At the r²SCAN level, Zr₅Pb₃S (zirconium lead sulfide) (P6₃/mcm, no. 193) shows an unscreened intraband plasma energy of 2.50 eV, a lowest principal unscreened plasma frequency of 2.01 eV, an energy of the lowest-lying plasmon of 16.30 eV, a solar-weighted absorptance of an optically thick sample of 49 %, a visible transmittance T_vis at a film thickness of 10 nm of 27 % and a hyperbolic window width of 0.00 eV.
At the r²SCAN level, CaMg2MoN4 (Pmn21) shows a hole mass along the a-axis of 3.1 m0, a hole effective mass along [010] of 3.1 m0 and a hole effective mass along [001] of 5.8 m0.
At the r2SCAN+rVV10 level, Tl₃Pr₂TbS₆ (thallium praseodymium terbium sulfide) (C2/m, no. 12) shows an atomic volume of 27.4 Å³/atom.
According to r2SCAN+rVV10, CsSe2 (C2/c) has a Se-4p N(E_F) per eV per Se atom of 0.078.
According to r2SCAN+rVV10, FrGdZnTe3 (Cmcm) has an average partial charge on francium by Bader partitioning of 0.79 e, an average partial charge on gadolinium by Bader partitioning of 1.76 e, an average partial charge on zinc by Bader partitioning of 0.53 e and an average partial charge on tellurium by Bader partitioning of -1.03 e.
At the r²SCAN level, CaIrF5 (C2/c) shows an average partial charge on calcium by Bader partitioning of 1.71 e, an average partial charge on iridium by Bader partitioning of 1.78 e and an average partial charge on fluorine by Bader partitioning of -0.70 e.
According to r2SCAN shifted to the HSE06 gap, Li2SrSbH (Cmcm) has a refractive index at 589 nm for light polarized along a of 3.14, a refractive index along the b axis at 589 nm of 3.02 and an index of refraction along c at a wavelength of 589 nm of 3.34.
At the r²SCAN level, the Sr-Pd-Ga compound SrPd₃Ga₄ (P4/mmm, no. 123) shows an average volume of strontium atoms by Bader partitioning of 18.8 Å3, an average volume of palladium atoms by Bader partitioning of 22.9 Å3 and an average volume of gallium atoms by Bader partitioning of 16.4 Å3.
According to r²SCAN, Ru2HfIn (P4/mmm) has an atomic volume of 16.6 Å³/atom.
At the r²SCAN level, Pd2PtAg2 (R-3m) shows a J_s of 0.10 T and a spin polarization at the Fermi level of -26 %.
According to r2SCAN+rVV10, C14H28N2O6 (P-1) has a calculated VBM–CBM gap of 5.50 eV.
According to r²SCAN, Y₂Nb₄Ga₃C₃ (yttrium niobium gallium carbide) (C2/c, no. 15) has a m(Y) of 0.04 μ_B.
At the HSE06 level, C9H15F3O3 (P63) shows a calculated smallest valence-to-conduction band separation at the same k-point of 6.63 eV and a calculated E_g (with SOC) of 6.46 eV.
At the r²SCAN level, the La-Pd-Zn compound La₂Pd₃Zn₂ (Cmcm, no. 63) shows a first-neighbor distance r(Pd–Zn) of 2.59 angstrom and a first-neighbor distance r(La–Pd) of 3.02 angstrom.
According to r2SCAN+U, Mn₂Cm₃Sb₃O₁₄ (R3̄m, no. 166) has a first-neighbor distance r(Sb–O) of 1.94 angstrom, a first-neighbor distance r(Mn–O) of 2.02 angstrom and a d_NN(Cm–O) of 2.35 angstrom.
At the r²SCAN level, Ag₈VS₆ (silver vanadium sulfide) (Pmn2₁, no. 31) shows a J_s of 0.039 T and a spin polarization at the Fermi level of 100 %.
According to r²SCAN, NdCu2In (Fm-3m) has a first-neighbor distance r(Cu–In) of 2.92 angstrom and a first-neighbor distance r(Nd–Cu) of 2.92 angstrom.
According to r2SCAN+rVV10, EuGdAuTe₃ (europium gadolinium gold telluride) (P2₁/m, no. 11) has a J_s of 0.90 T and a spin polarization at the Fermi level of 91 %.
At the r²SCAN level, RhPtBi2 (Pm) shows a hyperbolic window width of 0.00 eV and an average interband ε₂ between 800 and 2500 nm of 49.
At the r2SCAN+rVV10 level, Y6PTe3S2 (C2/m) (remark: metallic, and in good metals electrons carry most of the heat) shows a bulk/shear modulus ratio of 1.64, a longitudinal wave velocity of 5.09 km s⁻¹, a speed of sound (transverse waves) of 2.95 km s⁻¹, a mean sound velocity v_m of 3.28 km s⁻¹, a θ_D of 333 K and a minimal lattice thermal conductivity (k_min) of 0.71 W/(m·K).
According to r²SCAN, CsPuSnF6 (P1) has a m(Pu) of 4.33 μ_B.
According to r2SCAN+rVV10 shifted to the HSE06 gap, C8H12CdN8O4 (P21/c) has a refractive index extrapolated to infinite wavelength of 1.78, an ε_inf of 3.16, an index of refraction n for 589 nm light of 1.83, a double refraction at long wavelengths of 0.359, a birefringence (λ = 589 nm) of 0.422 and an Abbe number (ν_d) of 19.
At the r²SCAN level, the Ti-Ni-Rh-Pd compound TiNiRhPd (Pmmm, no. 47) shows an E_f of -0.58 eV atom⁻¹.
At the r2SCAN+rVV10 level, Cs₂MnPo₂ (Ibam, no. 72) shows an atomic volume of 45.6 Å³/atom.